{"compound": "silicon-I", "system": "Ta interstitial (Ta_{i}), total magnetization (μB): 1 for q = 0, 0 for q = -1", "method": "DD-r2SCAN", "remark": "such values missed their lab check", "energy released on relaxing charge state 0 from the equilibrium geometry of charge state -1 to its own [eV]": 0.08, "Huang–Rhys factor in charge state 0, starting from the geometry of charge state -1": 3.1, "ħΩ (charge 0, 0/-1 configuration coordinate) [meV]": 25, "energy released on relaxing charge state -1 from the equilibrium geometry of charge state 0 to its own [eV]": 0.07, "Huang–Rhys factor in charge state -1, starting from the geometry of charge state 0": 2.7, "ħΩ (charge -1, 0/-1 configuration coordinate) [meV]": 26}
{"compound": "monoclinic HfO2", "space_group": "P21/c", "system": "interstitial H next to interstitial N, net spin 0 μB at charge +2 and 1 μB at charge +1, in a metastable form at charge +1", "method": "HISS", "remark": "one charge is never the lowest (negative U); such values missed their lab check", "energy released on relaxing charge state +2 from the equilibrium geometry of charge state +1 to its own [eV]": 1.23, "Huang–Rhys factor in charge state +2, starting from the geometry of charge state +1": 32, "ħΩ (charge +2, +2/+1 configuration coordinate) [meV]": 33, "ħΩ (charge +1, +2/+1 configuration coordinate) [meV]": 32}